Calculated properties

WTaRe2Te8 [Imm2] was studied in rev-vdW-DF2 (remark: doubtful: the average over energy may be far from the value at the Fermi level itself, and can even change the other way), where its near-Fermi-level density of states (DOS, window half-width ≈ 0.4 eV) equals 0.600 states/eV per atom.

POCl3 [Pmn21] was studied in rev-vdW-DF2, where its formation energy equals -1.2 eV/atom. In experiments on POCl3 (phase not stated), the formation enthalpy is -628.9 kJ/mol (298 K).